Computed values

Q: What does rev-vdW-DF2 give for the reaction RuF5* + H* → RuF4* + HF* on Al-terminated RuAl(100) (remark: this method puts whole depositions too far uphill)?
A: The energy change of the surface reaction, each species adsorbed on its own is 0.08 eV.